compound, symmetry, case, method, remark, result
tetragonal HfZrNbN3, I4mm, -2% (110) biaxial strain, DFT (PBEsol), "doubtful: the average over energy may be far from the value at the Fermi level itself, and can even change the other way", DOS within ~0.2 eV of E_F 0.358 states/eV per atom
rhombohedral Li3Fe3PdO8, R-3m, -0.8% (0001) biaxial strain, DFT-LDA, -, calculated E_g 0.00 eV
O3-NaCoO2, R-3m, -, DFT-LDA, -, cell volume per atom 9.0 Å³ per atom
orthorhombic strontium magnesium fluoride (SrMgF4), Cmc2_1, +1% (001) biaxial strain, DFT (PBE), -, E_strain 0.575 meV per atom; ⟨σ_∥⟩ (tension positive) 0.989 GPa